Relaxed structures from a DFT study of the reaction O-H* + ZnEt2 → O-ZnEt* + C2H6 (first ligand exchange) on chlorinated α-Al2O3(0001), with 5.1 terminal Cl and 5.1 bridging OH per nm²

They can include metastable forms and reference structures, such as a clean host or a free molecule. Learned potentials proposed many of the starting structures, and made any amorphous part.

A slab (Al56C4Cl14H24O84Zn), relaxed in r2SCAN+rVV10 with the first 49 atoms held:
183
Lattice="12.5758 0 0 -6.2879 10.891 0 0 0 30" pbc="T T F"
Cl 7.958 1.451 6
Cl 3.473 2.996 6
Cl -1.035 4.543 6
Cl 7.07 6.114 6
Cl 2.557 7.667 6
Cl -1.926 9.218 6
Cl 6.163 10.778 6
H 1.761 1.189 7.833
H 9.84 2.75 7.829
H 5.354 4.301 7.833
H 0.86 5.86 7.831
H -3.632 7.416 7.831
H 4.453 8.972 7.831
H -0.038 10.528 7.832
Al 7.937 1.525 8.087
Al 3.446 3.079 8.087
Al -1.046 4.635 8.087
Al 7.04 6.192 8.087
Al 2.547 7.748 8.087
Al -1.944 9.303 8.087
Al 6.141 10.86 8.087
O 1.212 1.088 8.631
O 9.296 2.645 8.631
O 4.805 4.2 8.631
O 0.312 5.756 8.629
O -4.177 7.312 8.631
O 3.905 8.868 8.629
O -0.585 10.424 8.63
O 10.987 0.624 8.8
O 3.785 1.535 8.829
O 6.496 2.179 8.801
O -0.706 3.09 8.828
O 2.005 3.735 8.8
O 7.377 4.646 8.828
O -2.487 5.291 8.801
O 2.886 6.202 8.827
O 5.598 6.847 8.8
O -1.605 7.758 8.828
O 1.106 8.403 8.801
O 6.479 9.314 8.828
O -3.385 9.959 8.801
O 1.988 10.87 8.827
Al 5.338 1.126 9.641
Al 0.847 2.682 9.64
Al 8.931 4.238 9.641
Al 4.44 5.794 9.639
Al -0.051 7.349 9.64
Al -4.543 8.906 9.64
Al 3.542 10.462 9.64
Al 2.735 0.52 9.986
Al 10.819 2.076 9.986
Al 6.328 3.632 9.987
Al 1.837 5.188 9.986
Al -2.655 6.744 9.986
Al 5.43 8.299 9.986
Al 0.938 9.856 9.986
O 4.308 0.079 10.879
O 6.746 0.546 10.913
O 9.61 0.964 10.922
O -0.183 1.634 10.879
O 2.255 2.102 10.913
O 5.119 2.52 10.924
O 7.901 3.19 10.88
O 10.34 3.658 10.913
O 0.628 4.076 10.923
O 3.41 4.745 10.879
O 5.848 5.213 10.912
O 8.712 5.632 10.923
O -1.082 6.302 10.88
O 1.356 6.769 10.911
O 4.22 7.187 10.922
O 7.003 7.857 10.879
O -3.135 8.326 10.912
O -0.271 8.743 10.923
O 2.511 9.414 10.879
O 4.949 9.881 10.911
O -4.763 10.299 10.923
Al 12.562 0.003 11.735
Al 8.071 1.559 11.737
Al 3.58 3.115 11.738
Al -0.911 4.671 11.737
Al 7.173 6.226 11.736
Al 2.681 7.783 11.735
Al -1.81 9.339 11.736
Al 5.408 1.03 12.245
Al 0.917 2.586 12.244
Al 9.002 4.141 12.245
Al 4.51 5.697 12.244
Al 0.017 7.253 12.244
Al -4.474 8.809 12.244
Al 3.611 10.364 12.244
O 8.36 0.068 13.058
O 11.224 0.487 13.067
O 1.087 0.955 13.101
O 3.868 1.624 13.059
O 6.733 2.044 13.07
O 9.172 2.51 13.104
O -0.622 3.181 13.059
O 2.242 3.6 13.07
O 4.68 4.066 13.104
O 7.462 4.735 13.058
O -2.249 5.156 13.072
O 0.189 5.623 13.104
O 2.97 6.291 13.056
O 5.835 6.71 13.068
O 8.273 7.178 13.102
O -1.522 7.847 13.059
O 1.343 8.267 13.068
O 3.782 8.733 13.101
O 6.562 9.402 13.057
O -3.148 9.823 13.068
O -0.709 10.29 13.102
Al 2.659 0.512 14.001
Al 10.746 2.067 14.002
Al 6.252 3.624 14
Al 1.762 5.18 13.999
Al -2.732 6.737 14.001
Al 5.355 8.291 14.002
Al 0.863 9.848 14.002
Al 8.141 1.463 14.338
Al 3.65 3.019 14.339
Al -0.841 4.576 14.338
Al 7.242 6.13 14.335
Al 2.751 7.687 14.333
Al -1.743 9.243 14.335
Al -6.233 10.797 14.333
O 6.982 0.412 15.183
O 9.692 1.048 15.155
O 2.491 1.968 15.182
O 5.202 2.604 15.156
O -1.998 3.524 15.182
O 0.712 4.162 15.155
O 6.085 5.078 15.179
O 8.795 5.717 15.153
O 1.595 6.634 15.179
O 4.301 7.272 15.15
O -2.899 8.191 15.182
O -0.191 8.829 15.151
O 5.186 9.747 15.181
O -4.682 10.385 15.151
O -0.315 1.5 15.347
O 7.777 3.054 15.362
O 3.287 4.611 15.363
O -1.204 6.166 15.37
O 6.876 7.72 15.356
O 2.384 9.276 15.356
O -2.108 10.833 15.356
Al 5.54 1.061 15.901
Al 1.046 2.616 15.895
Al 9.136 4.175 15.897
Al 4.647 5.733 15.899
Al 0.155 7.29 15.893
Al -4.342 8.844 15.897
Al 3.743 10.396 15.899
H 11.722 1.393 16.151
H 7.229 2.946 16.159
H 2.736 4.505 16.158
H -1.756 6.058 16.165
H 6.342 7.605 16.163
H 1.851 9.159 16.163
H -2.649 10.722 16.159
Cl 5.522 1.131 17.989
Cl 1 2.677 17.981
Cl 9.146 4.274 17.986
Cl 4.673 5.849 17.982
Cl 0.203 7.428 17.98
Cl -4.359 8.936 17.98
Cl 3.723 10.475 17.985
H 1.893 5.231 19.302
H -2.732 6.912 19.564
H -1.335 8.947 20.1
C 2.028 5.152 20.382
H 2.834 4.431 20.551
C -2.323 7.052 20.571
H 2.388 6.125 20.724
H -2.963 9.142 20.735
H 0.451 3.724 20.794
Zn -0.788 5.896 20.78
C -2.052 8.54 20.819
C 0.731 4.742 21.088
H -3.104 6.697 21.253
H -1.642 8.721 21.815
H 0.894 4.694 22.172

A slab (Al56C4Cl14H24O84Zn), relaxed in r2SCAN+rVV10 with the first 49 atoms held:
183
Lattice="12.5758 0 0 -6.2879 10.891 0 0 0 30" pbc="T T F"
Cl 7.958 1.451 6
Cl 3.473 2.996 6
Cl -1.035 4.543 6
Cl 7.07 6.114 6
Cl 2.557 7.667 6
Cl -1.926 9.218 6
Cl 6.163 10.778 6
H 1.761 1.189 7.833
H 9.84 2.75 7.829
H 5.354 4.301 7.833
H 0.86 5.86 7.831
H -3.632 7.416 7.831
H 4.453 8.972 7.831
H -0.038 10.528 7.832
Al 7.937 1.525 8.087
Al 3.446 3.079 8.087
Al -1.046 4.635 8.087
Al 7.04 6.192 8.087
Al 2.547 7.748 8.087
Al -1.944 9.303 8.087
Al 6.141 10.86 8.087
O 1.212 1.088 8.631
O 9.296 2.645 8.631
O 4.805 4.2 8.631
O 0.312 5.756 8.629
O -4.177 7.312 8.631
O 3.905 8.868 8.629
O -0.585 10.424 8.63
O 10.987 0.624 8.8
O 3.785 1.535 8.829
O 6.496 2.179 8.801
O -0.706 3.09 8.828
O 2.005 3.735 8.8
O 7.377 4.646 8.828
O -2.487 5.291 8.801
O 2.886 6.202 8.827
O 5.598 6.847 8.8
O -1.605 7.758 8.828
O 1.106 8.403 8.801
O 6.479 9.314 8.828
O -3.385 9.959 8.801
O 1.988 10.87 8.827
Al 5.338 1.126 9.641
Al 0.847 2.682 9.64
Al 8.931 4.238 9.641
Al 4.44 5.794 9.639
Al -0.051 7.349 9.64
Al -4.543 8.906 9.64
Al 3.542 10.462 9.64
Al 2.734 0.52 9.987
Al 10.82 2.076 9.986
Al 6.327 3.632 9.986
Al 1.837 5.188 9.986
Al -2.655 6.744 9.986
Al 5.43 8.3 9.986
Al 0.938 9.855 9.986
O 4.308 0.078 10.879
O 6.746 0.545 10.911
O 9.61 0.964 10.923
O -0.184 1.634 10.88
O 2.255 2.102 10.912
O 5.118 2.52 10.922
O 7.901 3.19 10.879
O 10.34 3.658 10.913
O 0.627 4.076 10.924
O 3.41 4.746 10.879
O 5.848 5.214 10.912
O 8.712 5.632 10.923
O -1.082 6.302 10.879
O 1.357 6.769 10.912
O 4.221 7.188 10.922
O 7.002 7.858 10.88
O -3.135 8.325 10.912
O -0.271 8.743 10.923
O 2.512 9.413 10.879
O 4.95 9.882 10.913
O -4.763 10.299 10.924
Al 12.563 0.004 11.739
Al 8.07 1.559 11.733
Al 3.58 3.115 11.737
Al -0.912 4.672 11.737
Al 7.173 6.227 11.737
Al 2.682 7.782 11.736
Al -1.81 9.338 11.736
Al 5.407 1.028 12.243
Al 0.916 2.585 12.246
Al 9.001 4.141 12.244
Al 4.51 5.697 12.245
Al 0.019 7.253 12.244
Al -4.474 8.81 12.245
Al 3.612 10.365 12.245
O 8.36 0.066 13.057
O 11.224 0.489 13.072
O 1.087 0.955 13.104
O 3.869 1.623 13.056
O 6.732 2.042 13.065
O 9.173 2.511 13.102
O -0.625 3.179 13.061
O 2.242 3.6 13.068
O 4.681 4.066 13.103
O 7.463 4.737 13.059
O -2.251 5.155 13.072
O 0.188 5.622 13.102
O 2.971 6.291 13.057
O 5.835 6.712 13.07
O 8.273 7.178 13.103
O -1.521 7.847 13.057
O 1.344 8.267 13.07
O 3.783 8.734 13.103
O 6.563 9.404 13.059
O -3.148 9.823 13.069
O -0.709 10.289 13.102
Al 2.66 0.512 14.001
Al 10.742 2.069 14.003
Al 6.254 3.622 14
Al 1.761 5.18 14
Al -2.731 6.738 13.998
Al 5.355 8.293 14.002
Al 0.863 9.847 14.001
Al 8.138 1.46 14.331
Al 3.65 3.018 14.336
Al -0.844 4.577 14.337
Al 7.241 6.132 14.337
Al 2.753 7.687 14.336
Al -1.741 9.243 14.335
Al -6.232 10.8 14.339
O 0.708 4.163 15.149
O 6.983 0.411 15.18
O 9.69 1.051 15.153
O 2.492 1.966 15.178
O 5.201 2.603 15.154
O -2.001 3.527 15.191
O 6.085 5.079 15.181
O 8.796 5.719 15.158
O 1.595 6.634 15.177
O 4.304 7.272 15.153
O -2.898 8.19 15.18
O -0.189 8.828 15.153
O 5.186 9.748 15.182
O -4.68 10.384 15.155
O 7.764 3.053 15.336
O -0.307 1.5 15.369
O 3.284 4.607 15.361
O -1.206 6.171 15.359
O 6.877 7.722 15.359
O 2.388 9.277 15.364
O -2.107 10.833 15.355
Al 5.541 1.061 15.899
Al 1.055 2.624 15.898
Al 9.121 4.169 15.888
Al 4.643 5.73 15.899
Al 0.157 7.287 15.897
Al -4.338 8.842 15.901
Al 3.746 10.402 15.902
H 7.23 2.948 16.144
H 11.727 1.385 16.17
H 2.747 4.491 16.164
H -1.764 6.076 16.15
H 6.336 7.611 16.16
H 1.846 9.163 16.165
H -2.646 10.721 16.158
Cl 5.526 1.124 17.986
Cl 1.098 2.76 17.98
Cl 8.987 4.186 17.976
Cl 4.64 5.821 17.986
Cl 0.188 7.382 17.982
Cl -4.333 8.917 17.987
Cl 3.763 10.518 17.987
H -2.346 6.8 19.449
H 11.159 2.351 19.682
C -2.337 6.498 20.503
Zn -1.778 4.649 20.581
C -1.299 2.78 20.684
H -3.387 6.538 20.819
H -0.233 2.687 20.919
H -0.459 7.497 21.017
H -1.876 8.519 21.209
C -1.508 7.494 21.32
H 9.376 2.028 21.47
H 10.719 0.915 21.691
C 10.445 1.975 21.69
H -1.53 7.26 22.386
H 10.578 2.34 22.711

A slab (Al56C4Cl14H24O84Zn), relaxed in r2SCAN+rVV10 with the first 49 atoms held:
183
Lattice="12.5758 0 0 -6.2879 10.891 0 0 0 30" pbc="T T F"
Cl 7.958 1.451 6
Cl 3.473 2.996 6
Cl -1.035 4.543 6
Cl 7.07 6.114 6
Cl 2.557 7.667 6
Cl -1.926 9.218 6
Cl 6.163 10.778 6
H 1.761 1.189 7.833
H 9.84 2.75 7.829
H 5.354 4.301 7.833
H 0.86 5.86 7.831
H -3.632 7.416 7.831
H 4.453 8.972 7.831
H -0.038 10.528 7.832
Al 7.937 1.525 8.087
Al 3.446 3.079 8.087
Al -1.046 4.635 8.087
Al 7.04 6.192 8.087
Al 2.547 7.748 8.087
Al -1.944 9.303 8.087
Al 6.141 10.86 8.087
O 1.212 1.088 8.631
O 9.296 2.645 8.631
O 4.805 4.2 8.631
O 0.312 5.756 8.629
O -4.177 7.312 8.631
O 3.905 8.868 8.629
O -0.585 10.424 8.63
O 10.987 0.624 8.8
O 3.785 1.535 8.829
O 6.496 2.179 8.801
O -0.706 3.09 8.828
O 2.005 3.735 8.8
O 7.377 4.646 8.828
O -2.487 5.291 8.801
O 2.886 6.202 8.827
O 5.598 6.847 8.8
O -1.605 7.758 8.828
O 1.106 8.403 8.801
O 6.479 9.314 8.828
O -3.385 9.959 8.801
O 1.988 10.87 8.827
Al 5.338 1.126 9.641
Al 0.847 2.682 9.64
Al 8.931 4.238 9.641
Al 4.44 5.794 9.639
Al -0.051 7.349 9.64
Al -4.543 8.906 9.64
Al 3.542 10.462 9.64
Al 2.735 0.52 9.986
Al 10.819 2.076 9.986
Al 6.328 3.632 9.987
Al 1.837 5.188 9.985
Al -2.655 6.744 9.985
Al 5.429 8.3 9.985
Al 0.938 9.856 9.986
O 4.308 0.079 10.879
O 6.748 0.547 10.915
O 9.609 0.964 10.924
O -0.183 1.634 10.879
O 2.256 2.102 10.913
O 5.12 2.52 10.925
O 7.901 3.19 10.881
O 10.339 3.657 10.913
O 0.628 4.076 10.922
O 3.41 4.745 10.879
O 5.847 5.214 10.912
O 8.711 5.632 10.923
O -1.082 6.302 10.879
O 1.357 6.77 10.912
O 4.22 7.188 10.922
O 7.002 7.858 10.878
O -3.135 8.325 10.911
O -0.271 8.744 10.923
O 2.511 9.415 10.88
O 4.949 9.881 10.912
O -4.763 10.299 10.922
Al 12.562 0.003 11.735
Al 8.072 1.56 11.741
Al 3.58 3.114 11.737
Al -0.911 4.67 11.735
Al 7.173 6.227 11.734
Al 2.681 7.783 11.735
Al -1.811 9.338 11.734
Al 5.409 1.03 12.246
Al 0.917 2.585 12.244
Al 9.001 4.142 12.246
Al 4.509 5.697 12.243
Al 0.018 7.253 12.244
Al -4.474 8.809 12.243
Al 3.61 10.365 12.245
O 8.36 0.069 13.065
O 11.223 0.488 13.07
O 1.088 0.954 13.103
O 3.871 1.625 13.06
O 6.734 2.045 13.078
O 9.17 2.51 13.107
O -0.622 3.179 13.056
O 2.243 3.599 13.069
O 4.68 4.066 13.105
O 7.458 4.735 13.056
O -2.249 5.155 13.067
O 0.19 5.622 13.102
O 2.97 6.291 13.057
O 5.833 6.711 13.068
O 8.272 7.179 13.098
O -1.522 7.846 13.057
O 1.343 8.267 13.069
O 3.781 8.734 13.102
O 6.562 9.404 13.055
O -3.148 9.822 13.065
O -0.708 10.29 13.103
Al 2.661 0.511 14.001
Al 10.745 2.068 14
Al 6.251 3.627 14.001
Al 1.761 5.179 14
Al -2.732 6.735 14.001
Al 5.354 8.292 13.998
Al 0.862 9.848 14.004
Al 8.141 1.466 14.346
Al 3.65 3.019 14.339
Al -0.841 4.575 14.334
Al 7.238 6.133 14.331
Al 2.749 7.685 14.334
Al -1.743 9.24 14.331
Al -6.231 10.798 14.335
O 8.788 5.719 15.139
O 6.984 0.414 15.192
O 9.694 1.047 15.162
O 2.493 1.967 15.181
O 5.206 2.607 15.163
O -1.998 3.519 15.174
O 0.711 4.16 15.152
O 6.084 5.08 15.183
O 1.591 6.634 15.179
O 4.302 7.274 15.154
O -2.899 8.191 15.18
O -0.191 8.829 15.151
O 5.188 9.746 15.178
O -4.681 10.383 15.153
O -2.114 10.832 15.34
O -0.308 1.498 15.358
O 7.789 3.061 15.385
O 3.284 4.61 15.359
O -1.209 6.159 15.364
O 6.873 7.724 15.353
O 2.384 9.274 15.361
Al 5.531 1.055 15.895
Al 1.052 2.619 15.898
Al 9.151 4.192 15.9
Al 4.642 5.732 15.9
Al 0.148 7.286 15.896
Al -4.341 8.84 15.898
Al 3.746 10.391 15.894
H -2.648 10.724 16.147
H 11.721 1.392 16.156
H 7.218 2.965 16.165
H 2.74 4.501 16.159
H -1.735 6.03 16.176
H 6.327 7.62 16.152
H 1.847 9.154 16.164
Cl 5.432 1.063 17.983
Cl 1.056 2.712 17.984
Cl 9.294 4.422 17.969
Cl 4.628 5.818 17.988
Cl 0.165 7.399 17.979
Cl -4.359 8.921 17.984
Cl 3.766 10.441 17.987
H 8.146 1.885 19.047
C 8.184 1.801 20.14
H 1.963 8.359 20.278
H 9.214 2.063 20.41
H 6.172 2.582 20.506
H 7.415 3.826 20.468
Zn 1.627 10.825 20.553
C 7.209 2.796 20.776
H 0.356 8.688 20.875
C 1.409 8.96 21.008
H 7.264 2.772 21.867
C 1.866 8.606 22.428
H 1.728 7.543 22.648
H 2.924 8.829 22.582
H 1.311 9.164 23.186

A slab (Al56C4Cl14H24O84Zn), relaxed in r2SCAN+rVV10 with the first 49 atoms held:
183
Lattice="12.5758 0 0 -6.2879 10.891 0 0 0 30" pbc="T T F"
Cl 7.958 1.451 6
Cl 3.473 2.996 6
Cl -1.035 4.543 6
Cl 7.07 6.114 6
Cl 2.557 7.667 6
Cl -1.926 9.218 6
Cl 6.163 10.778 6.001
H 1.761 1.189 7.833
H 9.84 2.75 7.829
H 5.354 4.301 7.833
H 0.86 5.86 7.831
H -3.632 7.416 7.831
H 4.453 8.972 7.831
H -0.038 10.528 7.832
Al 7.937 1.525 8.087
Al 3.446 3.079 8.087
Al -1.046 4.635 8.087
Al 7.04 6.192 8.087
Al 2.547 7.748 8.087
Al -1.944 9.303 8.087
Al 6.141 10.86 8.087
O 1.212 1.088 8.631
O 9.296 2.645 8.631
O 4.805 4.2 8.631
O 0.312 5.756 8.629
O -4.177 7.312 8.631
O 3.905 8.868 8.629
O -0.585 10.424 8.63
O 10.987 0.624 8.8
O 3.785 1.535 8.829
O 6.496 2.179 8.801
O -0.706 3.09 8.828
O 2.005 3.735 8.8
O 7.378 4.646 8.828
O -2.487 5.291 8.801
O 2.886 6.202 8.827
O 5.598 6.847 8.8
O -1.605 7.758 8.828
O 1.106 8.403 8.801
O 6.479 9.314 8.828
O -3.385 9.958 8.801
O 1.988 10.87 8.827
Al 5.338 1.126 9.641
Al 0.847 2.682 9.64
Al 8.931 4.238 9.641
Al 4.44 5.794 9.639
Al -0.051 7.35 9.64
Al -4.543 8.906 9.64
Al 3.542 10.462 9.64
Al 2.735 0.52 9.987
Al 10.819 2.077 9.986
Al 6.328 3.632 9.987
Al 1.837 5.188 9.986
Al -2.655 6.744 9.986
Al 5.43 8.299 9.986
Al 0.938 9.856 9.986
O 4.308 0.078 10.879
O 6.746 0.546 10.913
O 9.609 0.964 10.923
O -0.184 1.635 10.879
O 2.255 2.102 10.913
O 5.119 2.52 10.924
O 7.901 3.19 10.88
O 10.34 3.658 10.913
O 0.628 4.076 10.923
O 3.41 4.746 10.879
O 5.848 5.213 10.912
O 8.712 5.632 10.923
O -1.082 6.302 10.88
O 1.356 6.769 10.912
O 4.22 7.188 10.922
O 7.003 7.858 10.879
O -3.135 8.325 10.912
O -0.271 8.744 10.923
O 2.511 9.414 10.879
O 4.949 9.881 10.911
O -4.763 10.299 10.923
Al 12.562 0.004 11.735
Al 8.071 1.559 11.737
Al 3.58 3.115 11.738
Al -0.911 4.671 11.737
Al 7.173 6.227 11.736
Al 2.682 7.783 11.735
Al -1.81 9.339 11.736
Al 5.408 1.03 12.245
Al 0.916 2.586 12.245
Al 9.002 4.141 12.245
Al 4.51 5.697 12.244
Al 0.018 7.253 12.244
Al -4.474 8.809 12.244
Al 3.611 10.364 12.244
O 8.36 0.067 13.059
O 11.224 0.487 13.067
O 1.087 0.955 13.101
O 3.869 1.624 13.059
O 6.733 2.044 13.07
O 9.172 2.51 13.104
O -0.622 3.181 13.059
O 2.242 3.6 13.071
O 4.68 4.066 13.104
O 7.463 4.735 13.058
O -2.249 5.156 13.071
O 0.189 5.623 13.104
O 2.97 6.291 13.056
O 5.836 6.711 13.068
O 8.274 7.178 13.102
O -1.521 7.847 13.058
O 1.343 8.267 13.069
O 3.782 8.734 13.101
O 6.563 9.402 13.057
O -3.148 9.823 13.068
O -0.709 10.29 13.102
Al 2.658 0.513 14.001
Al 10.745 2.068 14.001
Al 6.253 3.624 14.001
Al 1.762 5.18 14
Al -2.731 6.737 13.999
Al 5.354 8.291 14.001
Al 0.863 9.848 14.002
Al 8.14 1.463 14.337
Al 3.65 3.019 14.339
Al -0.841 4.575 14.338
Al 7.243 6.13 14.336
Al 2.751 7.687 14.333
Al -1.742 9.243 14.335
Al -6.233 10.797 14.333
O 4.302 7.273 15.149
O -4.681 10.385 15.149
O 6.983 0.412 15.183
O 9.692 1.049 15.153
O 2.492 1.968 15.183
O 5.203 2.604 15.156
O -1.998 3.523 15.182
O 0.712 4.162 15.156
O 6.086 5.077 15.179
O 8.796 5.717 15.154
O 1.595 6.633 15.179
O -2.898 8.19 15.182
O -0.191 8.829 15.151
O 5.186 9.746 15.18
O -0.313 1.498 15.35
O 7.777 3.053 15.361
O 3.289 4.61 15.365
O -1.202 6.165 15.371
O 6.878 7.718 15.361
O 2.386 9.275 15.359
O -2.107 10.832 15.358
Al 5.54 1.061 15.9
Al 1.046 2.616 15.896
Al 9.136 4.175 15.898
Al 4.648 5.734 15.898
Al 0.156 7.289 15.893
Al -4.341 8.844 15.897
Al 3.745 10.397 15.898
H 11.725 1.388 16.154
H 7.232 2.944 16.16
H 2.741 4.501 16.162
H -1.756 6.059 16.164
H 6.346 7.6 16.168
H 1.853 9.156 16.166
H -2.646 10.719 16.162
Cl 5.524 1.133 17.988
Cl 1.009 2.677 17.982
Cl 9.142 4.274 17.986
Cl 4.681 5.852 17.981
Cl 0.203 7.424 17.982
Cl -4.354 8.948 17.98
Cl 3.737 10.484 17.984
H 1.904 5.259 19.324
H -2.723 6.927 19.522
H -1.343 8.951 20.138
C 2.019 5.19 20.407
C -2.344 7.047 20.542
H 2.839 4.49 20.598
H 2.349 6.174 20.749
H -2.987 9.135 20.733
H 0.455 3.737 20.778
Zn -0.808 5.897 20.77
C -2.079 8.531 20.828
C 0.717 4.755 21.088
H -3.144 6.679 21.195
H -1.696 8.69 21.839
H 0.866 4.697 22.173

A slab (Al56C2Cl14H18O84Zn), relaxed in r2SCAN+rVV10 with the first 49 atoms held:
175
Lattice="12.5758 0 0 -6.2879 10.891 0 0 0 30" pbc="T T F"
Cl 7.958 1.451 6
Cl 3.473 2.996 6
Cl -1.035 4.543 6
Cl 7.07 6.114 6
Cl 2.557 7.667 6
Cl -1.926 9.218 6
Cl 6.163 10.778 6
H 1.761 1.189 7.833
H 9.84 2.75 7.829
H 5.354 4.301 7.833
H 0.86 5.86 7.831
H -3.632 7.416 7.831
H 4.453 8.972 7.831
H -0.038 10.528 7.832
Al 7.937 1.525 8.087
Al 3.446 3.079 8.087
Al -1.046 4.635 8.087
Al 7.04 6.192 8.087
Al 2.547 7.748 8.087
Al -1.944 9.303 8.087
Al 6.141 10.86 8.087
O 1.212 1.088 8.631
O 9.296 2.645 8.631
O 4.805 4.2 8.631
O 0.312 5.756 8.629
O -4.177 7.312 8.631
O 3.905 8.868 8.629
O -0.585 10.424 8.63
O 10.987 0.624 8.8
O 3.785 1.535 8.829
O 6.496 2.179 8.801
O -0.706 3.09 8.828
O 2.005 3.735 8.8
O 7.377 4.646 8.828
O -2.487 5.291 8.801
O 2.886 6.202 8.827
O 5.598 6.847 8.8
O -1.605 7.758 8.828
O 1.106 8.403 8.801
O 6.479 9.314 8.828
O -3.385 9.959 8.801
O 1.988 10.87 8.827
Al 5.338 1.126 9.641
Al 0.847 2.682 9.64
Al 8.931 4.238 9.641
Al 4.44 5.794 9.639
Al -0.051 7.349 9.64
Al -4.543 8.906 9.64
Al 3.542 10.462 9.64
Al 2.733 0.522 9.985
Al 10.818 2.079 9.985
Al 6.326 3.632 9.985
Al 1.835 5.188 9.985
Al -2.653 6.743 9.99
Al 5.431 8.298 9.987
Al 0.937 9.855 9.984
O 4.301 0.078 10.883
O 6.742 0.544 10.905
O 9.607 0.964 10.919
O -0.187 1.636 10.876
O 2.252 2.103 10.91
O 5.116 2.52 10.919
O 7.899 3.195 10.88
O 10.341 3.662 10.915
O 0.626 4.073 10.922
O 3.413 4.745 10.875
O 5.855 5.212 10.918
O 8.712 5.634 10.929
O -1.087 6.303 10.886
O 1.354 6.771 10.904
O 4.226 7.188 10.919
O 7.009 7.853 10.891
O -3.137 8.326 10.92
O -0.275 8.743 10.924
O 2.512 9.413 10.875
O 4.951 9.882 10.91
O -4.76 10.298 10.924
Al 12.564 0.006 11.726
Al 8.066 1.559 11.727
Al 3.577 3.116 11.733
Al 7.178 6.221 11.747
Al 2.68 7.779 11.729
Al -1.81 9.34 11.741
Al -0.907 4.669 11.76
Al 5.403 1.031 12.24
Al 0.906 2.596 12.243
Al 9.006 4.138 12.243
Al 4.517 5.698 12.242
Al 0.01 7.257 12.245
Al 3.606 10.366 12.24
Al -4.471 8.797 12.255
O 2.979 6.295 13.036
O 8.352 0.06 13.053
O 11.22 0.493 13.062
O 1.08 0.964 13.09
O 3.864 1.63 13.054
O 6.728 2.042 13.051
O 9.175 2.506 13.092
O -0.624 3.195 13.073
O 2.244 3.603 13.062
O 4.687 4.069 13.103
O 7.486 4.748 13.083
O -2.267 5.147 13.088
O 0.19 5.617 13.072
O 5.85 6.714 13.069
O -1.544 7.862 13.063
O 1.34 8.269 13.062
O 3.782 8.735 13.092
O 6.564 9.404 13.057
O -3.162 9.813 13.101
O -0.722 10.296 13.096
O 8.305 7.18 13.164
Al 2.648 0.535 13.99
Al 10.744 2.085 14.002
Al 6.26 3.621 14.003
Al 1.757 5.181 13.968
Al -2.662 6.705 14.04
Al 5.348 8.297 13.987
Al 0.849 9.842 14.009
Al 8.135 1.451 14.313
Al 3.651 3.029 14.338
Al 2.755 7.689 14.325
Al -1.764 9.255 14.34
Al 6.315 10.818 14.314
Al -0.851 4.638 14.396
Al 7.252 6.14 14.356
O 9.682 1.05 15.144
O 1.604 6.613 15.13
O 4.308 7.272 15.142
O -0.221 8.833 15.122
O -4.706 10.431 15.138
O 6.976 0.416 15.177
O 2.483 1.982 15.177
O 5.198 2.605 15.156
O -1.998 3.526 15.205
O 0.716 4.174 15.156
O 6.089 5.085 15.185
O 5.177 9.751 15.17
O -0.324 1.506 15.35
O 7.749 3.056 15.266
O 8.797 5.739 15.284
O -1.226 6.219 15.309
O -2.919 8.205 15.311
O -2.126 10.847 15.344
O 3.293 4.613 15.357
O 6.862 7.73 15.369
O 2.376 9.256 15.372
Al 0.144 7.261 15.811
Al 5.535 1.061 15.897
Al 1.037 2.627 15.89
Al 9.117 4.112 15.907
Al 4.643 5.733 15.896
Al -4.427 8.915 15.896
Al 3.725 10.395 15.892
H 7.254 2.948 16.1
H 2.711 4.525 16.132
H 6.284 7.634 16.148
H 11.717 1.378 16.153
H 1.873 9.043 16.194
H -2.662 10.762 16.151
Zn -2.516 6.746 16.933
Cl 0.679 7.791 17.803
Cl 8.687 3.799 17.941
Cl 5.432 1.071 17.985
Cl 1.004 2.694 17.982
Cl 4.667 5.856 17.983
Cl -4.559 9.057 17.98
Cl 3.821 10.538 17.976
C -2.388 6.669 18.872
H -1.699 4.624 19.224
H -0.402 5.814 19.194
H -3.415 6.507 19.205
H -2.11 7.686 19.157
C -1.438 5.647 19.486
H -1.479 5.721 20.577
